| Compound | Case | Functional | Remark | Result |
|---|---|---|---|---|
| a single Mo adatom at a close-packed step of Pt(100) | - | r²SCAN+rVV10 | this method missed its lab check on metal adatoms; the program warned about an electronic state; functionals disagree on its spin; one such structure, met by chance | adsorption energy relative to the gas-phase atom after incorporation into or restructuring of the surface -6.719 eV |
| Sn(NMe2)4 adsorbed on bare β-Si3N4(0001) | coverage 0.67 per nm², intact | HSE06-D3//r²SCAN+rVV10 | not checked against measurements; the surface is metastable, as it has a lower form | adsorption energy E_ads (negative = exothermic) -6.05 eV |
| amorphous GaZnO_x (Ga/Zn = 2/1) | O atom (bonded to 2 Ga and 1 Zn; 3.03 Å from the defect) at an O vacancy with one H 2.3 Å away (charge -1; as H on metal; the missing O was bonded to 2 Ga and 1 Zn; the metals nearest to the vacant site are Zn at 1.2 Å, Ga at 1.7 Å, Ga at 2.5 Å, Ga at 3.0 Å and Ga at 3.1 Å) | r2SCAN | not checked against measurements; a learned potential made the glass; metals trap two of the electrons; without the cell's charged background, about 0.2 eV higher per unit of positive charge; with the core hole its sign may differ | initial-state contribution to the O 1s binding energy shift from the average over O atoms in the defect-free film 0.08 eV; change in the atom's initial-state O 1s binding energy on introducing the defect -0.02 eV |
| amorphous InGaZnO4 (cooled at 270 K/ps) | O atom (of a hydroxyl; neighbours Ga at 1.85 Å (which has 4 O), Zn at 2.00 Å (4 O); H at 0.974 Å; 0.97 Å from the defect) at interstitial H (charge +1; as a hydroxyl; nearest metals Ga at 2.4 Å, Zn at 2.5 Å, Ga at 3.2 Å, Ga at 3.3 Å and In at 3.4 Å) | r²SCAN with a full core hole | such values missed their lab check; a learned potential made the glass | O K-edge XAS onset shift vs. the same atom in the defect-free structure 2.63 eV; defect-induced shift of the same atom's O K-edge absorption centroid 0.90 eV |
| single Co adatom on one layer of pseudomorphic Ir on Cu(111) | - | transition-state theory on r²SCAN+rVV10 | not checked against measurements; probably depends on the cell's size; the added element's arrangement is assumed; the prefactor is assumed, and may be tenfold off | site-to-site jump frequency per path along the easiest direction at 25 °C 1.8e+08 s⁻¹; site-to-site jump frequency per path along the easiest direction at 100 °C 1.9e+09 s⁻¹; site-to-site jump frequency per path along the easiest direction at 250 °C 2.9e+10 s⁻¹; site-to-site jump frequency per path along the easiest direction at 400 °C 1.4e+11 s⁻¹ |
| a-Si2N2O | reaction Si-O + H2S → Si-SH + H-O of one molecule with one Si-O bond, at one 1.63 Å bond selected for low transition-state and product energies, attacked Si coordinated by 3 O and 1 N, leaving O by 2 Si, Si–O–Si angle 120° | transition-state theory on r²SCAN+rVV10 | not checked against measurements; a learned potential made the glass; may be several orders of magnitude too high; the attacked bond doesn't fully break; no tunnelling or back reaction | log10 of the rate constant in s⁻¹ from the pre-reaction complex at 25 °C 4.0; log10(r/s⁻¹) for the per-bond rate r at 25 °C and an equilibrium gas pressure of 1 bar -6.4 |
| SiO2 on Si(001) | Si atom (bonded to 3 Si at 2.33 to 2.38 Å and 1 Al at 2.41 Å; bonded to the added Al; 1.9 Å into the Si from the interface) at a Si dangling bond (backed by three Si, a model of the Pb1 centre) with Al in place of the Si (charge 0; 0.8 Å into the Si from the interface) in a stack | HSE06 ΔSCF | atoms' shifts narrowly missed their lab check; one small model of the interface; the frozen core made Si's shifts 12% too large in test molecules | silicon 2p core-electron binding energy relative to its average inside the Si with the defect absent -0.35 eV |
| reaction 7/5 WO2Cl2(g) + 4/5 SiH(CH3)3(g) → W(s) + 2/5 WOCl3(g) + 4/5 SiCl2(g) + 12/5 CO(g) + 4 H2(g) | - | CCSD(T) with measured sublimation enthalpies | - | change in enthalpy on reaction, ΔH, at 298 K 5.38 eV |